Simulation summary

## ScPdAg (#63), (001) face, 10.7 Å thick
r2SCAN+SOC results
surface energy per unit area: 1.42 J m-2

## Cu2ZnSnSe4 (#121)
r2SCAN+rVV10 results
theoretical energy gap between occupied and unoccupied states: 0.000 eV

## Sc2TeS (#194)
PBEsol results
theoretical bandgap: 0.00 eV

## Co4CuSe8 (#216), (001) face, 9.8 Å thick
r²SCAN results
surface energy per unit area: 0.45 J m-2

## YMn2Al5 (#139), neutral vacant Mn site, 32-atom simulation cell
PBEsol results
electronic DOS in a window of about ±0.4 eV centered on the Fermi energy: 0.525 states/eV per atom
spin polarization near the Fermi level: -22.58 %
M_tot per cell: 15.22 Bohr magnetons
max. atomic spin moment m_s: 2.461 Bohr magnetons

## AlB2-type BaGa2 (P6/mmm)
r²SCAN results
electronic DOS in a window of about ±0.2 eV centered on the Fermi energy: 0.555 states/eV per atom
mean carrier speed at the Fermi energy: 3.455 10⁵ m/s

## TaV3Ga2C2 (#156), Fe-on-vanadium substitution (site 1 of 3), with 8.33% iron
PBEsol results
electronic DOS in a window of about ±0.4 eV centered on the Fermi energy: 0.573 states/eV per atom
spin polarization near the Fermi level: -0.86 %
max. atomic spin moment m_s: 1.132 Bohr magnetons

## MgZr3N (#63), Ti-on-Zr substitution (15-fold site), 1 out of 18
HISS results
electronic DOS in a window of about ±0.4 eV centered on the Fermi energy: 0.437 states/eV per atom

## Sc4RhAu2Ag (R-3m)
SevenNet-0 (machine-learned potential) results
frequency of the lowest Γ-point optical mode (negative values denote imaginary frequencies): -28.93 cm⁻¹

## Ti2VAu (Ama2)
r²SCAN results
electronic DOS in a window of about ±0.4 eV centered on the Fermi energy: 0.902 states/eV per atom

## Ca2CoWO6 (P21/c), neutral O vacancy (site 1 of 3), 40-atom cell
PBEsol results
M_tot per cell: 10 Bohr magnetons
max. atomic spin moment m_s: 2.366 Bohr magnetons

## Ag2IrF6 (P-31m), neutral F vacancy, 27-atom cell
LDA results
electronic DOS in a window of about ±0.4 eV centered on the Fermi energy: 0.703 states/eV per atom
spin polarization near the Fermi level: -24.62 %
M_tot per cell: 1.992 Bohr magnetons
max. atomic spin moment m_s: 0.451 Bohr magnetons

## CuAgHgSiS4 (#82)
PET-OMAD-S (machine-learned potential) results
isotropic shear modulus μ (Hill approximation): 22.56 GPa
modulus of elasticity (Hill average): 61.41 GPa
largest normal-mode wavenumber at the simulation cell's Brillouin-zone center: 494.9 cm⁻¹
energy relative to the composition-weighted average of Ag2HgSiS4 and Cu2HgSiS4 in their I-42m forms: 0.986 meV/atom
Poisson's ratio ν_H in the Hill approximation: 0.361
isotropic aggregate V_P: 4.366 km/s

## Cd4HgSe5 (I-4m2), (100) surface, 8.6 Å film
HSEsol results
ionization potential: 6.20 eV

## Co3Pd2Ni5 (#8), neutral Co-on-Pd antisite (next to 5 Co, 3 Ni and 5 Pd), pure-element reservoirs, 30-atom supercell
MACE-MPA-0 (machine-learned potential) results
ΔE_f: 0.16 eV

## CsAgCl2 (#129), (100) face, 5.0 Å thick
MGGAC results
ionization potential: 6.04 eV

## corundum-type V2O3
r²SCAN results
lattice constant a: 4.982 Å
lattice parameter c: 14.04 Å
calculated density: 4.949 g/cm^3
average distance from each atom to its closest neighbor: 1.973 Å
average nearest-neighbor distance around V (CN = 6): 2.021 Å
measured: a = 4.955 Å (corundum), density = 4.843 g/cm³ (corundum)

## Cu2ZnSnS4 (I-4), Ag substituting for Sn, 1 in 4
r²SCAN results
lattice constant a: 5.408 Å
lattice parameter c: 10.77 Å
average distance from the impurity site to the 4 nearest atoms: 2.459 Å
volume change per atom: -0.665 %

## IrSn2 (#225), As-on-Sn substitution, 1 out of 16
HSE06 results
electronic DOS in a window of about ±0.4 eV centered on the Fermi energy: 0.348 states/eV per atom

## CaGeO3 wollastonite (#2), Pt-on-Ge substitution (site 2 of 3), 1 out of 6
MACE-MPA-0 (machine-learned potential) results
energy of substitution: 5.76 eV

## Pt7Cu (Fm-3m), Ni substituting for Cu, 1 in 4
vdW-DF-cx results
remark: doubtful
M_tot per cell: 2.187 Bohr magnetons

## BaAuGa2, slab cut parallel to the (001) plane, ca. 14 Å thick, in the ordered crystal's own setting, outermost Ga sites occupied by In
r²SCAN results
electronic DOS in a window of about ±0.2 eV centered on the Fermi energy: 0.611 states/eV per atom

## Pd4Ag3Ga (I4/mmm), (100) surface, 6.2 Å film
HSEsol results
theoretical bandgap: 0.00 eV

## PtAu3 (P4/mmm), (110) surface, 6.1 Å film
TM results
work function: 5.35 eV

## ZrSe2I2 (#12), two-dimensional crystal, 1L
LDA results
CBM depth below vacuum: 4.65 eV

## TiPd2, slab cut parallel to the (001) plane, ca. 9 Å thick, outermost palladium exchanged for cobalt
PBEsol results
work function: 4.38 eV

## LaYAu4, (101) film, about 10 Å thick, with Cu for the outermost Au
PBEsol results
electronic DOS in a window of about ±0.2 eV centered on the Fermi energy: 0.653 states/eV per atom

## V2TiMoO8 (#35), (010) face, 9.9 Å thick
r2SCAN+rVV10 results
magnetization M: 0.28 μB/atom

## Mg2LaPd (Cmcm), (110) surface, 11.9 Å film
MVS results
work function: 3.65 eV

## MgZnSe2 (P3m1), Cl substituting for Se (next to 1 Mg and 3 Zn), 1 in 18
r²SCAN results
theoretical maximum gap around the Fermi energy: 2.165 eV
theoretical energy gap between occupied and unoccupied states: 0.000 eV

## CuGa5O8 (#216), neutral interstitial H, 28-atom simulation cell
r²SCAN results
electronic DOS in a window of about ±0.4 eV centered on the Fermi energy: 0.050 states/eV per atom
M_tot per cell: 0.000 Bohr magnetons
max. atomic spin moment m_s: 0.000 Bohr magnetons

## Li2TiO3 (#15), neutral vacant Li site (site 2 of 2), 36-atom simulation cell
AM05 results
theoretical maximum gap around the Fermi energy: 2.570 eV
theoretical energy gap between occupied and unoccupied states: 0.000 eV